I4LiSc (space group C2/m, No. 12) by LDA (remark: doubtful) -> hole effective mass (harmonic mean over directions) 0.903 m₀
Pb2TaRuO6 (space group R-3) by SevenNet-l3i5 (machine-learned potential) -> single-crystal elastic constant C11 200.2 GPa, single-crystal elastic constant C12 201.4 GPa, single-crystal elastic constant C13 138.6 GPa, single-crystal elastic constant C33 224.1 GPa, single-crystal elastic constant C44 30.42 GPa